Calculated properties

the gas-phase reaction AsH2(OEt) → AsH2 + OEt | PBE0-D3(BJ) (remark: not checked against measurements) | bond-breaking enthalpy at 298 K: 262.3 kJ mol⁻¹ | ΔrS(298 K, 1 bar): 179 J/(mol K)